| formula | symmetry | method | result |
|---|---|---|---|
| Cu3VSe2S2 | Cmm2 | AM05 | cell volume per atom 20.2 Å^3/atom |
| Ni2Cu4Al | R3m | DFT (PBEsol) | density of electronic states g(E) within roughly 0.2 eV on either side of the Fermi level 0.630 states/eV per atom; largest single-site spin moment (m_max) 0.225 Bohr magnetons |